First-principles data

We ran transition-state theory with Eckart tunneling on ωB97M-V//ωB97X-D3(BJ) on gas-phase ligand exchange between PtCl2(CO)2 and SiF4 to form PtClF(CO)2 and SiClF3 (remark: not checked against measurements) and found that its log10(k<sub>∞</sub>/k<sub>coll</sub>) at 100 °C is -23.2, its log10(k<sub>∞</sub>/k<sub>coll</sub>) at 200 °C is -19.5, its log10(k<sub>∞</sub>/k<sub>coll</sub>) at 300 °C is -17.0 and its log10(k<sub>∞</sub>/k<sub>coll</sub>) at 400 °C is -15.2.
We ran r²SCAN on a Ga-site vacancy close to the HfO<sub>2</sub>/GaAs(110) interface (5.0 Å into the GaAs from interface 2, the lower (110) face of GaAs against HfO2, at a site bonded to 4 As) (remark: one site in one model; the defect moves or rebonds away from this site; the same calculation in HSE06 missed its lab check) and found that its Fermi level position above the GaAs VBM where the stable charge state changes between +1 and -2 is 0.20 eV.
When a vacuum-separated Hf<sub>0.5</sub>Zr<sub>0.5</sub>O<sub>2</sub> (112) slab containing 8 cation planes and constructed from the tetragonal structure (space group P42/nmc) (indexed on a 3.6 × 3.6 × 5.2 Å cell, Hf and Zr in alternate planes, with 5 H2O taken up on each face per 37 Å² cell) is calculated with r2SCAN+rVV10 (remark: not checked against measurements; it may have no barrier to the lower form; some molecules are loosely bound and turn easily; sensitive to the arrangement of H; only metastable), the eff. coordination no., cation layer 1 from the higher-vacuum-level side is 6.4, the eff. coordination no., cation layer 2 from the higher-vacuum-level side is 6.1, the eff. coordination no., cation layer 3 from the higher-vacuum-level side is 6.3, the eff. coordination no., cation layer 4 from the higher-vacuum-level side is 6.3, the eff. coordination no., cation layer 5 from the higher-vacuum-level side is 6.5 and the eff. coordination no., cation layer 6 from the higher-vacuum-level side is 6.2.
We ran r2SCAN + one-dimensional multiphonon theory with HSE06 coupling on Pd incorporated on the Ti sublattice in rutile (TiO<sub>2</sub>) (net spin 0 μB at charge 0 and 1 μB at charge -1) (remark: depends on the cell's size; from an extrapolated curve; such values missed their lab check badly, and real capture can be far faster) and found that its electron-capture cross section of the 0 charge state at 300 K, direct multiphonon process is 2.5e-16 cm².
We ran optB86b-vdW on α-In<sub>2</sub>Se<sub>3</sub>-structured In<sub>2</sub>S<sub>3</sub> bilayer, back to back with the fourfold sides outermost, AbBcA BaCcB → AbBcA CbAaC sliding (at -2% biaxial strain, sites lettered from the bottom, anions in capitals) (remark: not checked against measurements; a layer's own planes slip at some shifts, so it may keep its form only by symmetry; this method probably binds layers somewhat too strongly; a change to the β form may be easier than sliding) and found that its interlayer sliding barrier is 19.29 meV per unit cell and its sliding energy barrier per unit area is 1.538 meV/Å^2.
We ran r²SCAN on Ag at the coincidence heterointerface of Rh(111) on Si-terminated 3C-SiC(111) (one solute atom per 0.75 nm², matched at 4:3 surface cells, rotated by 30°, SiC strained by 0.7% and 0.7%) (remark: this method missed its lab check; an idealized interface, with no sites tried inside the SiC; the conductor would break within itself first; includes a transfer of charge that parted faces wouldn't have) and found that its ΔW<sub>sep</sub> per solute atom (Rice-Wang), solute on the SiC fracture surface, negative for embrittlement is -0.58 eV and its ΔW<sub>sep</sub>/A, solute on the SiC fracture surface is -0.12 J/m2.
When the aqueous cleavage of the Ge-Ge bond of GeH2(GeH3)-GeH3 (a cluster model of germanium) by HF (4 further explicit waters, etchant at 1 mol/L, direct path with no adduct) is calculated with ωB97M-V/C-PCM//B3LYP-D4 (remark: this method missed its lab check), the reactant-complex free energy at 25 °C, referenced to the free reactants is 50.2 kJ/mol and the G<sub>rel</sub> of the product complex (25 °C, reference: infinitely separated reactants) is 55.8 kJ/mol.
We ran HSE06//r2SCAN+rVV10 on the reaction HBr(g) → HBr(surface, split or whole) on initially bare rutile SnO2(110), after adsorbing 3.1 HBr per nm² (1.29 nm² cell) (remark: not checked against measurements; sensitive to the slab's thickness) and found that its avg. reaction energy, zero to current coverage is -2.12 eV and its mean differential reaction energy over the coverage step from 2.3 per nm² to this coverage is -1.69 eV.
We ran LAK on r2SCAN geometries on a Zn atom (bonded to 4 O; to 5 O without the defect; 3.69 Å from the defect) at interstitial H (charge -1; as H on metal; nearest metals Zn at 1.6 Å, Zn at 1.7 Å, In at 3.0 Å, Zn at 3.0 Å and In at 3.1 Å) in In-Zn-O in the amorphous phase (In:Zn at. ratio 1:3) (remark: such values missed their lab check; a learned potential made the glass; the structure isn't a minimum in HSE06; usually not the lowest form at this charge) and found that its QCC C_Q for Zn-67 is 32.4 MHz.
When the first intermediate in the aqueous cleavage of the Si-Si bond of SiH-Si at a corner of a ten-atom cage cut from silicon and capped with H, as on a (111) face (a cluster model of silicon) by OH⁻ (3 further explicit waters, etchant at 1 mol/L, associative path; at this point: adduct) is calculated with B3LYP-D4/C-PCM, the length of the Si–Si bond to the leaving group is 2.862 Å, the silicon–oxygen distance in the new bond is 1.782 Å and the entering group–reaction centre–leaving group bond angle is 176 degrees.
When interstitial Ag in amorphous Zr<sub>2</sub>Al<sub>2</sub>O<sub>7</sub> (charge -1, mean over cells' lowest sites) is calculated with r²SCAN (remark: this method missed its lab check; a learned potential made the glass; charge or spin leaves the guest in some cells), the d<sub>min</sub>(Ag–X), X = any neighbouring atom is 2.29 Å.
When the reaction HCOOH* + F* → HCOO* + HF* on Ir(100) is calculated with rev-vdW-DF2 (remark: this method missed its lab check; a lower minimum lies just before the saddle; the top lies below the separated reactants or products), the activation energy relative to the separately adsorbed reactants is -0.09 eV.